DFT results

* Hf$_{3}$GeB$_{4}$ (space group P-6m2), (11-20)-oriented surface: PBEsol surface formation energy 2.89 J m-2